compound; system; theory; remark; result
BH3* → BH2* + H* on Mo(321) precovered with 7.2 Cl/nm²; 1.11 nm² surface supercell; harmonic transition-state theory on r2SCAN+rVV10//rev-vdW-DF2; "the same calculation in rev-vdW-DF2 missed its lab check on clean surfaces' barriers; the layer rearranges into a higher form than its reference, and a lower one may exist"; log10 of the reverse reaction rate per site in s⁻¹ at unit coverages and 300 °C 7.7
dissociation of adsorbed SiH2Br to adsorbed SiH2 and Br on Sc/Si-terminated ScSi(010) (unit cell with c < a < b); -; harmonic transition-state theory on optB88-vdW//rev-vdW-DF2; "the same calculation in rev-vdW-DF2 missed its lab check on barriers; no saddle was found on the path"; log10 of the reverse reaction rate per site in s⁻¹ at unit coverages and 300 °C 6.6
reaction Hf(CH3)2Cp2* + H* → Hf(CH3)2(Cp)* + CpH* on Hf/N-terminated HfN(100); -; harmonic transition-state theory on r2SCAN+rVV10//rev-vdW-DF2; "the same calculation in rev-vdW-DF2 missed its lab check on barriers; the saddle is only one stage's, and another may be higher; DFT didn't follow the whole path"; log10 of the reverse reaction rate per site in s⁻¹ at unit coverages and 300 °C -10.2
Ru(C6H6)(chd)* → Ru(cyclo[CCHCHCHCHCH])(chd)* + H* on Ru(0001) with 1.3 C6H6/nm² preadsorbed; 1.59 nm² cell, chd: 1,3-cyclohexadiene; harmonic transition-state theory on r2SCAN+rVV10//rev-vdW-DF2; "the same calculation in rev-vdW-DF2 missed its lab check on clean surfaces' barriers; an adsorbate's ring lies on the surface, and has nearly left its metal; the barrier may be too high, as the path starts above the reactants' lowest state"; log10 of the reverse reaction rate per site in s⁻¹ at unit coverages and 300 °C -15.1
Si2H6(ads) → SiH3SiH2(ads) + H(ads) on Si-terminated PtSi(011), axes b < a < c, at an Cl precoverage of 6.3 nm⁻²; 1.58 nm² surface supercell; harmonic transition-state theory on optB88-vdW//rev-vdW-DF2; "the same calculation in rev-vdW-DF2 missed its lab check on clean surfaces' barriers; the surface itself rearranges"; log10 of the reverse reaction rate per site in s⁻¹ at unit coverages and 300 °C 11.3
*HCHO → *CH2 + *O on PF3*-precovered Ir(111), 2.9 PF3* nm⁻²; 1.03 nm² surface supercell; harmonic transition-state theory on rev-vdW-DF2; "this method missed its lab check on clean surfaces' barriers; an adsorbed state may be short-lived"; log10 of the reverse reaction rate per site in s⁻¹ at unit coverages and 300 °C 3.0
the reaction Cu(CH3)* + H* → Cu* + CH4* on Al/Cu-terminated η2-CuAl(001) (axes b < c < a); -; harmonic transition-state theory on r2SCAN+rVV10//rev-vdW-DF2; the same calculation in rev-vdW-DF2 missed its lab check on barriers; log10 of the reverse reaction rate per site in s⁻¹ at unit coverages and 300 °C 4.8
the reaction CH3CH2CH2CH3* → CH3CH2CH2CH2* + H* on Al/Ru-terminated RuAl(110); -; harmonic transition-state theory on RPBE//rev-vdW-DF2; -; "log10 of the reverse reaction rate per site in s⁻¹ at unit coverages and 300 °C 7.5; log10 of the reactive uptake coefficient per gas-surface collision at T = 300 °C -11.4"
ligand-dissociation step Rh(CF3C(O)CC(CF3)O)* ⟶ Rh* + CF3C(O)CC(CF3)O* at the Rh(100) surface; -; harmonic transition-state theory on r2SCAN+rVV10//rev-vdW-DF2; the same calculation in rev-vdW-DF2 missed its lab check on barriers; log10 of the reverse reaction rate per site in s⁻¹ at unit coverages and 300 °C 4.4
the reaction Si3H8* → SiH3SiH2SiH2* + H* on Co/Si-terminated CoSi(100) precovered with 4.3 PF3 per nm²; 1.17 nm² cell; harmonic transition-state theory on rev-vdW-DF2; "this method missed its lab check on clean surfaces' barriers; an adsorbed state may be short-lived"; log10 of the reverse reaction rate per site in s⁻¹ at unit coverages and 300 °C 12.1
HI* dissociation step to H* + I* on NiAl(110), Al/Ni termination, 7.5 I per nm² precoverage; 0.94 nm² surface supercell; harmonic transition-state theory on RPBE//rev-vdW-DF2; "the layer rearranges into a higher form than its reference, and a lower one may exist; the barrier may be too high, as the path starts above the reactants' lowest state"; log10 of the reverse reaction rate per site in s⁻¹ at unit coverages and 300 °C 8.3
the reaction SiH4* + F* → SiH3* + HF* on Si-terminated Mo3Si(110) precovered with 17.7 F per nm²; 1.35 nm² cell; harmonic transition-state theory on r2SCAN+rVV10//rev-vdW-DF2; "the same calculation in rev-vdW-DF2 missed its lab check on clean surfaces' barriers; the surface itself rearranges; the layer rearranges into a higher form than its reference, and a lower one may exist; only an estimate, as no saddle converged"; log10 of the reverse reaction rate per site in s⁻¹ at unit coverages and 300 °C 3.4
the reaction Ti(cyclo[CCHCHCHCH])Cl3* → TiCl3* + cyclo[CCHCHCHCH]* on Si/Ti-terminated C54-TiSi2(131) (axes a < b < c); -; harmonic transition-state theory on optB88-vdW//rev-vdW-DF2; "the same calculation in rev-vdW-DF2 missed its lab check on barriers; the saddle has no imaginary mode on a rigid slab; close to its periodic image, so may depend on the cell's size; the barrier may be too low, as DFT didn't follow the whole path; the saddle is mainly another motion than the bond's breaking"; log10 of the reverse reaction rate per site in s⁻¹ at unit coverages and 300 °C -10.6
reaction Al(MeCp)I* → Al(MeCp)* + I* on Al-terminated D023-ZrAl3(110); -; harmonic transition-state theory on r2SCAN+rVV10//rev-vdW-DF2; "the same calculation in rev-vdW-DF2 missed its lab check on barriers; no saddle was found on the path"; log10 of the reverse reaction rate per site in s⁻¹ at unit coverages and 300 °C 11.1
reaction SiH3Cl* → SiH3* + Cl* on Ni-terminated δ-Ni2Si(100) (axes b < a < c) precovered with 5.7 Cl per nm²; 1.05 nm² surface supercell; harmonic transition-state theory on rev-vdW-DF2; "this method missed its lab check on clean surfaces' barriers; the barrier may be too high, as the path starts above the reactants' lowest state"; "log10 of the reverse reaction rate per site in s⁻¹ at unit coverages and 300 °C 8.6; log10 of the unblocked reaction probability per gas-surface encounter at 300 °C (no blocking by the layer) 0.0"
Al(CH3)3* + NiCl2* → Al(CH3)3Cl* + NiCl* on Ni(111); -; harmonic transition-state theory on RPBE//rev-vdW-DF2; "a bond is so stretched that an adsorbate may be little more than its pieces; only an estimate, as no saddle converged"; log10 of the reverse reaction rate per site in s⁻¹ at unit coverages and 300 °C 9.5
dissociation of cyclic CH(SiI2)CHCHCHCH* into (Cp)* + SiI2* on Co/Si-terminated CoSi2(110); -; harmonic transition-state theory on RPBE//rev-vdW-DF2; "an adsorbate has partly split; further bonds break past the saddle"; log10 of the reverse reaction rate per site in s⁻¹ at unit coverages and 300 °C 4.7
Si3H8* + I* → SiH3SiH2SiH2* + HI* on the Si-terminated (10-11) surface of hexagonal MoSi2; -; harmonic transition-state theory on r2SCAN+rVV10//rev-vdW-DF2; "the same calculation in rev-vdW-DF2 missed its lab check on barriers; a bond is so stretched that an adsorbate may be little more than its pieces; the surface itself rearranges; the barrier may be too low, as DFT didn't follow the whole path"; log10 of the reverse reaction rate per site in s⁻¹ at unit coverages and 300 °C 4.8
SiH2Cl2* → SiH2Cl* + Cl* on TaSi2(10-12), Si-terminated, 3.9 N(CH3)2 nm⁻² precoverage; 1.53 nm² surface supercell; harmonic transition-state theory on RPBE//rev-vdW-DF2; "the layer rearranges into a higher form than its reference, and a lower one may exist; further bonds break past the saddle"; "log10 of the reverse reaction rate per site in s⁻¹ at unit coverages and 300 °C 3.4; log10 of the unblocked reaction probability per gas-surface encounter at 300 °C (no blocking by the layer) -21.3"
SiH2I2* dissociation into SiH2I* and I* on Si-terminated NiSi2(111) with 7.8 preadsorbed Cl atoms per nm²; 1.15 nm² surface supercell; harmonic transition-state theory on optB88-vdW//rev-vdW-DF2; "the same calculation in rev-vdW-DF2 missed its lab check on clean surfaces' barriers; the surface itself rearranges; the layer rearranges into a higher form than its reference, and a lower one may exist; the barrier may be too high, as the path starts above the reactants' lowest state"; log10 of the reverse reaction rate per site in s⁻¹ at unit coverages and 300 °C 3.8
the reaction SiH4* → SiH3* + H* on Ni/Si-terminated NiSi(111) precovered with 1.9 (EtCp) per nm²; 1.54 nm² cell; harmonic transition-state theory on optB88-vdW//rev-vdW-DF2; "the same calculation in rev-vdW-DF2 missed its lab check on clean surfaces' barriers; the saddle has no imaginary mode on a rigid slab"; "log10 of the reverse reaction rate per site in s⁻¹ at unit coverages and 300 °C 0.3; log10 of the unblocked reaction probability per gas-surface encounter at 300 °C (no blocking by the layer) -1.9"
the reaction CNH2* → NH2* + C* on Al/Co-terminated CoAl(110); -; harmonic transition-state theory on r2SCAN+rVV10//rev-vdW-DF2; "the same calculation in rev-vdW-DF2 missed its lab check on barriers; the slab's lower magnetic state isn't used"; log10 of the reverse reaction rate per site in s⁻¹ at unit coverages and 300 °C -0.1
O atom transfer from adsorbed MoOCl3 to the Si-terminated Mo5Si3(110) surface, leaving MoCl3*; -; harmonic transition-state theory on RPBE//rev-vdW-DF2; the barrier may be far too high, as the path may not begin at the reactant's lowest pose; "log10 of the reverse reaction rate per site in s⁻¹ at unit coverages and 300 °C -3.2; log10 of the reactive uptake coefficient per gas-surface collision at T = 300 °C -0.1"
formation of Mo(HI)NI2* from Mo(NH)I3* on the Mo/N-terminated (001) surface of β-Mo2N; -; harmonic transition-state theory on rev-vdW-DF2; "this method missed its lab check on barriers; only an estimate, as no saddle converged"; log10 kb(300 °C) in s⁻¹, backward reaction 8.7